DFT results

SOGGA run on intermetallic Ni3PdPt4Sn4 in Cm finished: density of states within about 0.4 eV of the Fermi level = 0.490 states/eV per atom
PBEsol run on MgZr2ScRu2 in I4/mmm finished: density of states within about 0.4 eV of the Fermi level = 0.645 states/eV per atom, energy relative to the I4mm order = -12.25 meV/atom
PBEsol run on intermetallic Fe6Co2MnNi in P4mm, P4mm configuration, 14% heteroatomic pairs finished: density of states within about 0.4 eV of the Fermi level = 1.085 states/eV per atom, spin polarisation near the Fermi level = -19.15 %, largest spin moment on one atom = 2.735 μB, energy relative to the P4mm order with 0% unlike pairs = 2.721 meV/atom
rev-vdW-DF2 run on Pt3VSe6Te2 in P3m1 finished: density of states within about 0.4 eV of the Fermi level = 0.477 states/eV per atom, spin polarisation near the Fermi level = 45.55 %, largest spin moment on one atom = 1.675 μB
HSE06 run on V6ON5 in I4/mmm, at the lattice parameters of Nb6ON5 finished: density of states within about 0.4 eV of the Fermi level = 0.153 states/eV per atom, spin polarisation near the Fermi level = 89.49 %, largest spin moment on one atom = 1.836 μB
r2SCAN+D3(BJ) run on Ru2V2Ti2TaZr in P-4m2 finished: density of states within about 0.4 eV of the Fermi level = 0.741 states/eV per atom, largest spin moment on one atom = 1.967 μB
r2SCAN run on ordered LaZnAl0.75In0.25 in Pm, uniaxial [100] strain of -0.75% finished: density of states within about 0.4 eV of the Fermi level = 0.523 states/eV per atom, energy relative to the unstrained cell = 0.341 meV/atom, uniaxial stress, positive in tension = -0.646 GPa
HSE06 run on Co6HfTaTiSi6 in Fmm2 finished: density of states within about 0.4 eV of the Fermi level = 0.311 states/eV per atom
r2SCAN+rVV10 run on intermetallic Ni5In2 in Cccm finished: density of states within about 0.4 eV of the Fermi level = 0.927 states/eV per atom
PBEsol run on Ga3Al3N5P in Pmm2, -1.5% uniaxial strain along [010] finished: density of states within about 0.4 eV of the Fermi level = 0.059 states/eV per atom, energy relative to the unstrained cell = 1.798 meV/atom, uniaxial stress, positive in tension = -3.172 GPa
PBEsol run on intermetallic YFe2Al2 in I4/mmm, ferromagnetically ordered finished: density of states within about 0.4 eV of the Fermi level = 1.062 states/eV per atom, spin polarisation near the Fermi level = -25.38 %, largest spin moment on one atom = 0.686 μB
PBEsol run on Al4FeMnMo6C4 in Cm, uniaxial [010] strain of +2.4% finished: density of states within about 0.4 eV of the Fermi level = 0.548 states/eV per atom, spin polarisation near the Fermi level = -18.84 %, largest spin moment on one atom = 1.576 μB, energy relative to the unstrained cell = 5.804 meV/atom, uniaxial stress, positive in tension = 6.131 GPa